Computed values

1. substitutional fluorine impurity (F_O) in amorphous In-Ga-Zn-O of composition In:Ga:Zn = 1:2:1, charge +1, as a fluoride ion, with F bonded to Zn at 2.11 Å, In at 2.22 Å, In at 2.30 Å: r2SCAN (remark: a learned potential made the glass) highest local vibrational mode frequency of the defect (harmonic, frozen host) 343 cm^-1, net charge on that F (Bader partitioning) -0.81 e
2. oxygen interstitial defect in a-In-Ga-O, In/Ga = 1/1, charge -2, as an oxide ion, with O bonded to Ga at 2.09 Å, In at 2.16 Å, In at 2.23 Å, In at 2.41 Å: r2SCAN (remark: a learned potential made the glass) highest local vibrational mode frequency of the defect (harmonic, frozen host) 486 cm^-1, net charge on that O (Bader partitioning) -1.29 e
3. substitutional F on the O site in amorphous Ga-Zn-O (Ga:Zn = 1:5), charge +1, as a fluoride ion, with F bonded to Zn at 1.96 Å, Zn at 2.18 Å, Zn at 2.18 Å: r2SCAN (remark: a learned potential made the glass) highest local vibrational mode frequency of the defect (harmonic, frozen host) 354 cm^-1, net charge on that F (Bader partitioning) -0.80 e
4. substitutional fluorine impurity (F_O) in amorphous In-Ga-Zn-O of composition In:Ga:Zn = 4:1:1, charge +1, as a fluoride ion, with F bonded to In at 2.15 Å, In at 2.26 Å, In at 2.52 Å: r2SCAN (remark: a learned potential made the glass) highest local vibrational mode frequency of the defect (harmonic, frozen host) 361 cm^-1, net charge on that F (Bader partitioning) -0.80 e